Calculated properties

Formula  Space group  System  Functional  Remark  Result
gas-phase reaction SiH3(nPr) → SiH2 + C3H8  -  -  ωB97M(2)//PBE0-D3(BJ)  the same calculation in ωB97M-V missed its lab check  one-step enthalpy of the transition state relative to the reactants at 298 K 297.0 kJ mol⁻¹
substitutional antimony on an tungsten site in a-W2N  -  avg. over sites  PBEsol on r²SCAN geometries  not checked against measurements; a learned potential made the glass  substitution energy relative to bulk Sb and bulk W 0.98 eV
beta-silicon nitride  -  substitutional O on the N site (O(N)), charge -2, spin 1/2, on the N site with 3 Si at a mean 1.74 Å, about C1 symmetry, nucleus: Si with 1 O at 1.65 Å and 3 N at 1.75 to 1.82 Å, with the most spin  HSE06  this charge is never the stable one  N↑ − N↓ in the atom's Voronoi cell 0.263 electrons; spin-up minus spin-down s occupation in the atom's PAW sphere 0.030 electrons; atomic p spin population ρp (PAW sphere) 0.068 electrons; atomic d spin population ρd (PAW sphere) 0.029 electrons
clean W(110)  -  C atom (in CH3; bonded to 3 H, and to 3 W of the surface) of reacted SiMe2(NMe2)2 (split into C5H15N2Si (on W) and CH3 (on W)), 0.88 nm⁻² coverage  r²SCAN ΔSCF on r²SCAN+rVV10 geometries  its lab check passed, but had no case like this; other products may be lower  C 1s binding energy (referenced to the Fermi level, calibrated to one measured line) 284.50 eV
cubic Ge (germanium)  Fd-3m  (111) cleavage with H occupying interstitial sites on the fracture plane, Γ_H = 7.16 nm⁻² (1 per primitive 2D cell), cell charge q = 0, cleaved between atomic planes spaced by 2.46 Å  r²SCAN  the electronic state may change as the cut opens; the guests' form in the crystal is probably only metastable  traction at a rigid opening displacement of 2.2 Å 0.36 GPa
orthorhombic CaPdCd  Pnma  r²SCAN meta-GGA geometry, axes labelled c, a, b from longest to shortest  HSE06 + Boltzmann transport with a constant relaxation time  the same calculation in r2SCAN missed its lab check on Hall coefficients for a constant mean free path; a component's sign depends on the scattering that is assumed  ordinary RH (B ∥ a, B → 0, 295 K) 0.199 ×10⁻¹⁰ m³/C; ordinary Hall coefficient for B ∥ b and ωcτ ≪ 1 at 295 K (RH < 0 for electrons) -1.20 ×10⁻¹⁰ m³/C; low-field ordinary RH (295 K, H ∥ c) -0.684 ×10⁻¹⁰ m³/C; direction-averaged ordinary low-field Hall coefficient RH at 295 K (negative for electrons) -0.563 ×10⁻¹⁰ m³/C
cleavage of the PH(NH2)–H bond in gas-phase PH2(NH2)  -  -  r²SCAN-D4//ωB97X-D3(BJ)  not checked against measurements; a structure keeps a stray imaginary mode  bond dissociation energy at 0 K 3.02 eV
the gas-phase dissociative ionization e⁻ + Mo(NCMe) → Mo + MeCN⁺ + 2 e⁻  -  NCMe: acetonitrile  PBE0-D3(BJ)//ωB97X-D3(BJ)  not checked against measurements  thermodynamic energy threshold E_thr at 0 K 12.51 eV
amorphous In-Ga-Zn oxide (In:Ga:Zn = 4:2:3)  -  O atom (bonded to 1 In, 1 Ga and 1 Zn; 3.89 Å from the defect) at interstitial H (charge -1; as a hydroxyl; nearest metals Ga at 2.4 Å, Zn at 2.5 Å, Ga at 2.8 Å, Ga at 2.9 Å and In at 3.0 Å)  r²SCAN  not checked against measurements; a learned potential made the glass; it may ionize in a larger cell; metals trap two of the electrons, and in HSE06 such forms are almost never as stable as charge +1; includes a lasting rearrangement of the glass; without the cell's charged background, about 0.2 eV higher per unit of positive charge; with the core hole its sign may differ  initial-state O 1s core-level binding energy shift relative to the O average in the defect-free film -0.18 eV; defect-induced initial-state shift in the O 1s binding energy of the same atom 0.06 eV
BN  F-43m  Ga on B's site, neutral, 1e20 defects/cm³  r²SCAN + T-matrix and Boltzmann transport  this method missed its lab check  average phonon-defect scattering rate at 3 THz 0.75 ns⁻¹; average phonon-defect scattering rate at 4 THz 3.4 ns⁻¹; average phonon-defect scattering rate at 6 THz 81 ns⁻¹; average phonon-defect scattering rate at 8 THz 510 ns⁻¹; average phonon-defect scattering rate at 12 THz 77 ns⁻¹; average phonon-defect scattering rate at 16 THz 89 ns⁻¹
surface decomposition of SiF4* to SiF3* + F* on the Si termination of NiSi2(111)  -  -  rev-vdW-DF2  -  r(Si···F) of the scissile bond in the transition structure 1.77 Å; imaginary frequency of the transition state (magnitude, rigid slab) 76 cm^-1; net Bader charge on the adsorbate in the activated complex -0.50 e; ΔZPE‡ (forward) -0.04 eV
AlB2-type hafnium diboride  P6/mmm  r²SCAN geometry  HSE06  -  Fermi velocity averaged over the Fermi surface 11.4 ×10⁵ m/s